formula	space group	case	theory	remark	result
beta-Si3N4	P63/m, #176	N vacancy adjacent to interstitial H, charge -3, Cs symmetry, local vibrational mode: the 2nd highest of 2, a bend or wag of H across its bond to Si, in a phonon gap	r2SCAN	its lab check passed, but had no case like this	isotope shift of the harmonic wavenumber (¹⁵N in place of ¹⁴N at a nearby N) -4.1 cm-1
amorphous Al2O3 with 7.2 OH per nm²	-	reaction C2H5O* + H2 → EtOH + H* at a full inhibitor layer of ethanol (bound by EtOH + OH* → C2H5O* + H2O; 5.4 per nm²), 1.11 nm² cell, gas at 10 Pa	transition-state theory on optB88-vdW//r²SCAN+rVV10	r2SCAN+rVV10 missed its lab check on layers' densities and losses; one patch of a glass that a learned potential made; the loss may only thin the layer; the reference surface relaxed to a lower form; the slab has a lower form	log10 of the net rate per site in s⁻¹, ignoring competing reactions (150 °C) -18.3; log10 of the net rate per site in s⁻¹, ignoring competing reactions (250 °C) -13.4; log10 of the net rate per site in s⁻¹, ignoring competing reactions (350 °C) -10.2; log10 of the net rate per site in s⁻¹, ignoring competing reactions (450 °C) -8.1
Ga2O3 in the amorphous state	-	Ga atom (bonded to 5 O; 3.52 Å from the defect) at an O vacancy holding one H (charge -1; as H on metal; the missing O was bonded to 3 Ga; nearest metals Ga at 1.7 Å, Ga at 1.9 Å, Ga at 2.2 Å, Ga at 2.7 Å and Ga at 3.2 Å)	LAK on r²SCAN geometries	such values missed their lab check; a learned potential made the glass; metals trap two of the electrons, and in HSE06 such forms are almost never as stable as charge +1	quadrupole coupling C_Q of ⁷¹Ga -18.9 MHz
elementary step MoOBr* + * → MoBr* + O* on Mo(111)	-	-	RPBE//rev-vdW-DF2	this method puts whole depositions too far uphill	reaction energy (each species adsorbed separately) 0.19 eV
atomic F coadsorbed with 15.9 preadsorbed Si atoms per nm² on Rh(111)	-	lateral cell area: 1.01 nm²	rev-vdW-DF2	this method missed its lab check on clean surfaces	adsorption energy (negative if bound) -4.71 eV; change in adsorption energy from the clean surface (positive if weaker) -0.94 eV
oxygen interstitial (O_i) in amorphous In-Zn oxide with In:Zn = 1:1	-	site hosting a peroxide (O₂²⁻) unit at defect charge 0, one O lying 2.16 and 2.16 Å from two In, the other 2.01 Å from Zn and 2.23 Å from In, electron chemical potential at the CBM, ½O2 reference state	r2SCAN	a learned potential made the glass; not checked against measurements, and a related check on crystals missed; one site in one model	formation energy (charge 0) 0.50 eV; formation energy (charge -2) -0.29 eV
non-polar orthorhombic (Pbcn) HfO2 with Fe on 6.25% of the cation sites and compensating vacancies on 1.56% of the O sites	-	stress-free, one quasi-random Hf30Fe2O63 cell	r²SCAN+rVV10	not checked against measurements	calculated band gap (counting any defect levels) 1.97 eV
amorphous SiO2 surface at a coverage of 4.1 Si-CH3 groups per nm²	-	surface O atom (bonded to Si, and to Hf of the adsorbate; 0.5 Å below the adsorbate-free surface's top heavy atom) beside reacted HfCl4 (split into Cl3Hf (on O) and Cl (on Si)), 0.69 nm⁻² coverage	HSE06 ΔSCF on r²SCAN+rVV10 geometries	its lab check passed, but had no case like this; one small patch, and a learned potential made the glass; other products may be lower	core-level O 1s binding energy (from the vacuum level of the adsorbate-free surface, calibrated to one measured line) 536.68 eV; core-level O 1s binding-energy shift (relative to the substrate's own line) -0.59 eV